First-principles data

crystal  space group  system  theory  remark  log10 of the equilibrium pairing constant (the pairs' concentration over the product of the lone atoms', all per host atom, in dilute solution at 100 °C)  log10 of the equilibrium pairing constant (the pairs' concentration over the product of the lone atoms', all per host atom, in dilute solution at 400 °C)
elemental ruthenium  P63/mmc, #194  Al_Ru-B_i pair, supercell, N_sites = 96  DFT-r2SCAN  not checked against measurements; the interaction reaches far, so further shells and periodic images may matter; only an order of magnitude, with no vibrational entropy  2.8  2.1